With rev-vdW-DF2, we obtain for neutral interstitial P in LaMnRuP₂ (space group I-4m2) (25-atom cell) a DOS within ~0.4 eV of E_F of 0.610 states/eV per atom.
Calculations on V₂Co (space group I4/mcm) with MACE-MPA-0 (machine-learned potential) yield an enthalpy of formation of -0.08 eV per atom.